Calculated properties

Compound, System, Theory, Remark, "Shortest Ti-Al distance (adsorbate Ti, surface Al) [angstrom]", Shortest titanium-titanium bond from adsorbate to surface [angstrom], "Shortest N-Al distance (adsorbate N, surface Al) [angstrom]", "Shortest Cl-Al distance (adsorbate Cl, surface Al) [angstrom]", Maximum Ti-N bond length within the adsorbate [angstrom], Maximum C-N bond length within the adsorbate [angstrom]
Ti(N(CH3)2)2Cl2 adsorbed on Al-terminated Al3Ti(110) precovered with 2.9 N(CH3)2 per nm², slab area 1.4 × 10⁻¹⁴ cm² per cell, rev-vdW-DF2, "the layer rearranges into a higher form than its reference, and a lower one may exist", 2.96, 3.03, 2.06, 2.34, 2.17, 1.47